Relaxed structures from a DFT study of V on B's site at the perfect screw dislocation in BN (F-43m)

They can include metastable forms and reference structures, such as a clean host or a free molecule. Learned potentials proposed many of the starting structures, and made any amorphous part.

The defect in the dipole's cell (B287N288V, charge -2, net moment 2 μB), relaxed in r2SCAN:
576
Lattice="13.5706 -12.5353 1.2763 13.1723 12.5353 -1.2763 0 0 10.2107" pbc="T T T"
N 7.891 5.99 -0.601
B 9.387 6.493 -0.472
N 16.789 6.028 -0.359
B 18.27 6.557 -0.435
N 9.395 8.031 -0.443
N 10.883 3.88 -0.35
N 15.32 3.927 -0.275
B 12.361 4.414 -0.308
B 16.797 4.462 -0.333
N 12.356 5.976 -0.33
B 13.83 6.514 -0.308
N 13.825 8.078 -0.281
B 10.867 8.571 -0.329
B 15.292 8.618 -0.277
N 13.869 1.818 -0.158
B 15.334 2.359 -0.194
N 10.873 10.125 -0.239
N 15.275 10.186 -0.197
B 12.319 10.675 -0.161
B 9.503 0.194 0.01
B 13.903 0.249 -0.02
B 25.113 0.223 0.017
B 2.745 0.284 0.025
B 16.899 -1.814 0.184
N 8.15 -0.384 0.245
V 20.434 0.011 0.195
B 7.047 0.39 0.244
N 2.711 1.851 0.169
N 11.04 -2.4 0.251
B 4.159 2.4 0.252
N 4.161 3.953 0.34
B 19.96 -3.88 0.508
N 19.963 -2.322 0.481
B 8.082 -1.858 0.48
N 7.13 1.866 0.507
B 22.001 2.33 0.506
N 22.029 3.917 0.517
B 5.639 4.479 0.458
B 7.135 6.536 0.605
N 20.533 1.954 0.719
B 6.576 -3.898 0.765
N 6.573 -2.332 0.814
B 8.65 2.332 0.794
N 8.644 3.89 0.767
B 19.021 4.473 0.81
N 19.014 6.036 0.796
N 5.09 -4.414 0.864
B 21.583 -1.916 0.868
N 17.534 3.952 0.931
B 10.136 4.406 0.869
N 10.132 5.959 0.852
B 11.612 6.492 0.926
B 16.048 6.538 0.941
B 17.545 2.385 1.017
N 13.105 3.9 0.999
B 14.58 4.437 0.992
N 14.572 6.003 0.967
N 11.613 8.049 0.957
N 16.039 8.106 0.966
B 13.078 8.592 1.009
B 3.556 -1.808 1.084
N 11.658 1.794 1.08
N 16.071 1.845 1.105
B 13.121 2.333 1.08
N 13.07 10.155 1.09
B 14.519 10.702 1.125
N 21.734 -0.503 1.163
N 10.283 -0.32 1.342
N 14.646 -0.269 1.297
N 18.904 -0.285 1.317
N 25.873 -0.295 1.254
N 3.503 -0.234 1.254
B 11.711 0.221 1.265
B 22.963 0.181 1.339
B 0.556 0.252 1.298
B 4.923 0.325 1.333
B 16.09 0.274 1.253
B 14.694 -1.836 1.428
N 11.874 -10.737 1.48
B 13.32 -10.198 1.478
B 13.258 -3.941 1.548
N 13.239 -2.379 1.467
N 17.653 -2.364 1.541
B 10.293 -1.88 1.525
N 4.908 1.88 1.526
N 13.304 -8.631 1.557
B 14.767 -8.093 1.561
N 14.76 -6.532 1.587
B 11.796 -6.036 1.634
B 16.232 -5.994 1.609
N 11.791 -4.475 1.604
N 16.219 -4.441 1.584
B 17.696 -3.904 1.624
B 19.11 -1.784 1.562
N 22.816 1.775 1.619
B 10.326 -8.121 1.693
N 10.324 -6.556 1.71
N 8.833 -2.417 1.702
B 6.366 2.413 1.709
N 19.214 -6.51 1.757
B 8.826 -3.95 1.775
N 6.389 3.945 1.784
N 20.713 -4.455 1.879
B 21.257 4.43 1.876
B 7.331 -5.998 1.951
N 7.33 -4.438 1.958
N 19.765 3.94 2.038
B 7.888 4.439 1.955
N 7.891 5.986 1.954
B 22.225 -3.985 2.08
B 19.783 2.353 2.057
B 9.388 6.486 2.086
B 18.271 6.551 2.117
N 9.396 8.02 2.115
B 4.341 -3.898 2.2
N 22.256 -2.482 2.172
B 5.788 -1.793 2.249
N 9.426 1.777 2.229
N 10.882 3.88 2.204
B 12.361 4.414 2.245
B 16.798 4.459 2.22
N 12.355 5.976 2.223
N 16.789 6.026 2.194
B 13.83 6.514 2.245
B 10.869 8.565 2.227
N 4.322 -2.325 2.28
B 23.705 -1.896 2.333
N 18.281 1.862 2.287
B 10.897 2.313 2.283
N 15.32 3.926 2.277
N 13.824 8.078 2.272
B 15.291 8.617 2.276
N 10.876 10.115 2.318
N 13.869 1.818 2.396
B 15.335 2.358 2.36
N 15.275 10.185 2.356
B 12.32 10.67 2.396
N 1.313 -0.265 2.533
N 23.73 -0.334 2.532
N 5.698 -0.203 2.533
B 13.904 0.248 2.535
B 18.27 0.296 2.485
N 12.461 -0.295 2.582
N 16.822 -0.248 2.583
B 9.503 0.193 2.563
B 25.121 0.218 2.589
B 2.745 0.284 2.579
N 14.082 -10.713 2.712
B 15.529 -10.169 2.746
N 15.443 -2.358 2.748
B 12.492 -1.861 2.72
B 16.904 -1.815 2.738
N 2.711 1.851 2.723
B 11.094 -10.222 2.837
N 15.517 -8.606 2.827
N 14.003 -4.457 2.836
B 15.472 -3.919 2.827
N 11.038 -2.402 2.804
N 8.149 -0.385 2.797
B 7.047 0.389 2.797
B 4.159 2.4 2.805
N 11.083 -8.648 2.911
B 12.549 -8.119 2.867
B 16.984 -8.064 2.881
N 12.543 -6.553 2.889
N 16.981 -6.51 2.909
B 14.013 -6.018 2.863
B 11.045 -3.959 2.892
N 4.16 3.952 2.893
B 9.571 -6.037 3.033
B 18.464 -5.978 2.984
N 9.571 -4.484 3.008
N 18.457 -4.428 2.962
N 19.951 -2.357 3.019
B 8.081 -1.859 3.033
B 22.021 2.303 3.04
B 5.639 4.478 3.011
B 19.952 -3.898 3.063
N 7.13 1.865 3.061
N 22.013 3.886 3.069
N 8.084 -6.537 3.16
B 7.136 6.535 3.159
B 6.576 -3.9 3.317
N 20.514 1.841 3.305
B 8.65 2.331 3.348
N 8.643 3.89 3.321
N 19.016 6.027 3.343
N 5.091 -4.417 3.417
N 6.572 -2.333 3.367
B 21.468 -1.875 3.361
B 10.135 4.405 3.424
B 19.022 4.457 3.356
N 10.132 5.959 3.407
N 17.536 3.944 3.481
B 14.58 4.436 3.545
N 14.572 6.002 3.519
B 11.612 6.492 3.481
B 16.048 6.537 3.492
N 11.612 8.047 3.511
N 16.039 8.105 3.518
B 3.556 -1.808 3.637
N 21.537 -0.407 3.58
B 20.422 0.365 3.555
N 11.658 1.794 3.632
B 13.121 2.333 3.632
B 17.55 2.376 3.566
N 13.105 3.9 3.552
B 13.078 8.591 3.563
N 13.069 10.153 3.645
N 16.074 1.844 3.655
B 14.518 10.701 3.679
N 25.876 -0.298 3.814
N 3.503 -0.234 3.808
N 19.064 -0.227 3.831
B 11.71 0.22 3.817
B 16.094 0.271 3.805
N 10.283 -0.321 3.894
N 14.645 -0.27 3.85
B 22.881 0.181 3.85
B 0.556 0.251 3.855
B 4.923 0.325 3.886
N 11.875 -10.741 4.035
B 13.32 -10.199 4.032
N 13.237 -2.38 4.019
B 14.693 -1.837 3.98
N 13.303 -8.632 4.111
B 14.767 -8.093 4.114
N 14.761 -6.531 4.14
N 16.224 -4.434 4.137
B 13.256 -3.943 4.101
N 17.677 -2.336 4.091
B 10.292 -1.882 4.078
B 19.162 -1.793 4.118
N 4.908 1.88 4.079
B 10.321 -8.134 4.246
B 11.793 -6.041 4.187
B 16.234 -5.992 4.162
N 11.789 -4.479 4.157
B 17.705 -3.896 4.175
N 22.805 1.762 4.163
N 10.318 -6.566 4.263
N 19.213 -6.511 4.31
B 8.825 -3.953 4.327
N 8.832 -2.419 4.254
B 6.366 2.413 4.262
N 6.39 3.946 4.337
N 20.709 -4.456 4.429
B 21.253 4.426 4.43
B 7.33 -6.005 4.5
N 7.33 -4.442 4.51
B 7.888 4.44 4.508
N 7.89 5.99 4.507
B 22.213 -3.962 4.617
N 19.761 3.942 4.588
B 9.384 6.496 4.636
N 22.227 -2.447 4.684
B 19.754 2.378 4.677
N 16.79 6.025 4.744
B 18.27 6.552 4.665
N 9.389 8.038 4.662
B 4.341 -3.899 4.75
N 4.322 -2.325 4.833
B 5.788 -1.794 4.8
N 9.426 1.777 4.782
N 18.279 1.862 4.846
B 10.897 2.313 4.835
N 10.882 3.88 4.757
N 15.32 3.926 4.829
B 12.361 4.414 4.798
B 16.797 4.458 4.77
N 12.355 5.976 4.776
B 13.83 6.514 4.798
N 13.825 8.077 4.825
B 10.862 8.573 4.777
B 15.292 8.617 4.828
B 23.679 -1.889 4.87
N 13.869 1.818 4.947
B 15.336 2.358 4.91
N 10.864 10.123 4.865
N 15.275 10.185 4.908
B 12.311 10.672 4.945
B 18.307 0.286 5.047
N 1.312 -0.266 5.088
N 12.461 -0.295 5.134
N 23.681 -0.34 5.054
N 5.698 -0.203 5.086
N 16.842 -0.245 5.112
B 9.503 0.193 5.115
B 13.903 0.248 5.085
B 25.091 0.213 5.13
B 2.745 0.284 5.133
N 14.081 -10.715 5.266
B 15.528 -10.169 5.299
N 15.445 -2.356 5.296
B 12.491 -1.861 5.272
B 16.907 -1.81 5.283
N 8.149 -0.385 5.35
B 7.047 0.389 5.349
N 2.711 1.851 5.276
B 11.086 -10.233 5.389
N 15.517 -8.606 5.38
B 12.545 -8.122 5.42
B 16.984 -8.064 5.433
N 12.541 -6.556 5.442
B 14.012 -6.019 5.415
N 14.003 -4.457 5.388
B 11.044 -3.961 5.445
B 15.473 -3.917 5.378
N 11.038 -2.403 5.357
B 4.159 2.4 5.358
N 4.161 3.953 5.446
N 11.076 -8.654 5.464
N 16.981 -6.509 5.461
B 18.464 -5.977 5.536
N 18.456 -4.425 5.514
B 9.569 -6.04 5.585
N 9.57 -4.485 5.56
B 19.95 -3.893 5.611
N 19.938 -2.347 5.55
B 8.081 -1.859 5.585
N 7.13 1.866 5.613
B 21.981 2.313 5.624
N 22.011 3.897 5.625
B 5.639 4.48 5.564
N 8.083 -6.54 5.71
B 7.135 6.541 5.711
B 6.576 -3.9 5.868
N 6.573 -2.334 5.918
B 21.458 -1.838 5.873
N 20.491 1.885 5.891
B 8.651 2.332 5.9
N 8.643 3.892 5.873
B 19.016 4.479 5.909
N 19.014 6.037 5.892
N 5.091 -4.417 5.966
N 17.534 3.95 6.032
B 10.135 4.408 5.975
N 10.131 5.962 5.956
B 11.611 6.494 6.031
B 16.048 6.538 6.044
N 21.539 -0.42 6.097
B 17.546 2.383 6.122
N 13.105 3.9 6.104
B 14.58 4.437 6.097
N 14.572 6.003 6.071
N 11.611 8.05 6.061
N 16.04 8.105 6.069
B 13.077 8.592 6.113
B 3.556 -1.808 6.189
N 11.658 1.794 6.184
N 16.074 1.845 6.206
B 13.121 2.333 6.184
N 13.069 10.155 6.194
B 14.518 10.701 6.229
B 16.099 0.274 6.346
N 10.283 -0.32 6.447
N 14.649 -0.269 6.396
N 18.981 -0.252 6.354
N 25.858 -0.298 6.36
N 3.503 -0.234 6.36
B 11.71 0.221 6.369
B 22.844 0.157 6.393
B 0.548 0.25 6.404
B 4.924 0.325 6.439
B 14.694 -1.835 6.529
B 20.393 0.352 6.511
N 11.863 -10.746 6.587
B 13.314 -10.203 6.584
N 13.238 -2.379 6.571
N 17.663 -2.343 6.64
B 10.292 -1.881 6.63
B 19.123 -1.779 6.631
N 4.908 1.881 6.631
N 13.3 -8.634 6.663
B 14.765 -8.094 6.666
N 14.759 -6.532 6.692
B 11.793 -6.04 6.739
B 16.233 -5.992 6.714
N 11.789 -4.478 6.709
N 16.222 -4.435 6.689
B 13.257 -3.942 6.653
B 17.7 -3.897 6.727
N 22.793 1.774 6.724
B 10.318 -8.133 6.799
N 10.318 -6.564 6.815
N 8.833 -2.418 6.806
B 6.367 2.413 6.814
N 19.214 -6.508 6.863
B 8.826 -3.951 6.878
N 6.39 3.947 6.889
N 20.708 -4.446 6.981
B 21.256 4.45 6.982
B 7.331 -5.999 7.051
N 7.33 -4.439 7.061
N 19.754 3.988 7.14
B 7.888 4.442 7.06
N 7.89 5.993 7.058
B 22.211 -3.951 7.171
N 22.229 -2.437 7.25
B 19.768 2.449 7.198
B 9.386 6.496 7.186
B 18.269 6.558 7.219
N 9.393 8.033 7.212
B 4.341 -3.898 7.302
N 9.427 1.777 7.335
N 10.883 3.881 7.308
B 16.796 4.462 7.323
N 12.355 5.977 7.328
N 16.789 6.028 7.297
B 13.83 6.514 7.35
B 10.866 8.572 7.327
N 4.323 -2.325 7.384
B 23.676 -1.884 7.424
B 5.788 -1.793 7.353
N 18.28 1.88 7.396
B 10.897 2.313 7.387
N 15.32 3.927 7.381
B 12.361 4.414 7.35
N 13.824 8.078 7.377
B 15.292 8.618 7.381
N 10.873 10.124 7.415
N 13.869 1.818 7.499
B 15.334 2.358 7.462
N 15.275 10.186 7.46
B 12.317 10.674 7.494
N 1.311 -0.265 7.636
N 23.676 -0.329 7.615
N 5.698 -0.203 7.638
B 13.904 0.248 7.635
B 18.27 0.303 7.575
N 12.461 -0.294 7.684
N 16.822 -0.24 7.666
B 9.503 0.194 7.668
B 25.09 0.217 7.68
B 2.745 0.284 7.683
N 14.078 -10.716 7.817
N 15.442 -2.355 7.849
B 12.492 -1.86 7.824
B 16.897 -1.806 7.832
N 2.711 1.851 7.827
B 11.079 -10.232 7.94
B 15.527 -10.17 7.851
N 15.516 -8.606 7.932
N 14.003 -4.456 7.94
B 15.473 -3.917 7.931
N 11.039 -2.401 7.909
N 8.15 -0.384 7.902
B 7.048 0.39 7.901
B 4.159 2.4 7.91
N 11.077 -8.65 8.016
B 12.545 -8.121 7.971
B 16.984 -8.064 7.986
N 12.542 -6.554 7.994
N 16.982 -6.508 8.014
B 14.012 -6.019 7.968
B 11.045 -3.958 7.997
N 4.161 3.954 7.998
B 9.572 -6.032 8.137
B 18.465 -5.975 8.089
N 9.572 -4.481 8.112
N 18.458 -4.42 8.066
N 19.945 -2.331 8.107
B 8.082 -1.858 8.138
B 5.639 4.481 8.116
B 19.951 -3.884 8.164
B 20.494 0.492 8.168
N 7.13 1.866 8.165
B 22.021 2.364 8.162
N 22.026 3.926 8.175
N 8.085 -6.526 8.262
B 7.136 6.542 8.263
B 6.577 -3.898 8.421
B 21.471 -1.843 8.443
N 20.526 1.985 8.419
N 8.644 3.891 8.425
N 19.012 6.047 8.449
N 5.091 -4.414 8.519
N 6.573 -2.332 8.471
B 8.651 2.332 8.452
B 10.136 4.407 8.527
B 19.014 4.493 8.466
N 10.132 5.961 8.509
N 17.533 3.956 8.586
B 14.58 4.437 8.65
N 14.572 6.003 8.624
B 11.612 6.494 8.584
B 16.048 6.539 8.598
N 11.612 8.051 8.614
N 16.04 8.106 8.623
B 3.556 -1.808 8.741
N 11.658 1.794 8.737
B 13.121 2.333 8.737
B 17.544 2.389 8.672
N 13.106 3.9 8.657
B 13.078 8.593 8.666
N 13.07 10.156 8.747
N 21.532 -0.364 8.763
N 16.07 1.848 8.758
B 14.518 10.702 8.782
N 14.641 -0.268 8.949
N 25.87 -0.295 8.908
N 3.503 -0.234 8.912
N 18.984 -0.214 8.902
B 11.711 0.221 8.922
B 16.083 0.277 8.898
N 10.284 -0.32 8.999
B 22.896 0.201 8.967
B 0.554 0.252 8.953
B 4.923 0.325 8.991
N 11.865 -10.742 9.137
B 13.315 -10.201 9.135
N 13.238 -2.378 9.124
B 14.692 -1.835 9.083
N 13.302 -8.632 9.215
B 14.766 -8.093 9.219
N 14.761 -6.53 9.244
N 16.224 -4.433 9.242
B 13.257 -3.941 9.205
N 17.663 -2.335 9.191
B 10.293 -1.88 9.183
B 19.103 -1.756 9.152
N 4.908 1.881 9.183
B 11.796 -6.035 9.292
B 16.235 -5.991 9.267
N 11.791 -4.475 9.262
B 17.704 -3.895 9.281
N 22.815 1.788 9.269
B 10.328 -8.117 9.351
N 10.324 -6.554 9.368
N 19.215 -6.507 9.415
B 8.827 -3.948 9.432
N 8.833 -2.416 9.359
B 6.366 2.413 9.366
N 6.39 3.946 9.441
N 20.712 -4.442 9.533
B 21.259 4.453 9.54
B 7.331 -5.993 9.607
N 7.331 -4.435 9.614
B 7.888 4.441 9.612
B 22.22 -3.959 9.717
N 19.755 3.99 9.69
N 22.247 -2.446 9.797
B 19.787 2.44 9.757
B 4.341 -3.897 9.856
N 4.322 -2.325 9.938
B 5.788 -1.793 9.906
N 9.427 1.777 9.887
N 18.27 1.883 9.95
B 10.898 2.313 9.94
B 23.699 -1.883 9.97
B 18.224 0.316 10.142
N 1.312 -0.265 10.189
N 12.462 -0.294 10.239
N 23.713 -0.321 10.156
N 5.698 -0.203 10.191
N 16.807 -0.243 10.216
N 14.08 -10.714 10.368
B 15.528 -10.169 10.403
N 15.442 -2.357 10.402
B 12.493 -1.86 10.378
B 11.093 -10.22 10.493
N 15.517 -8.605 10.485
B 12.549 -8.117 10.524
B 16.985 -8.063 10.538
N 12.544 -6.551 10.546
B 14.013 -6.018 10.52
N 14.003 -4.456 10.493
B 11.046 -3.957 10.55
B 15.472 -3.919 10.485
N 11.083 -8.643 10.568
N 16.983 -6.508 10.566
B 18.467 -5.974 10.641
N 18.461 -4.418 10.619
B 9.574 -6.03 10.691
N 9.573 -4.479 10.666
N 8.086 -6.523 10.817
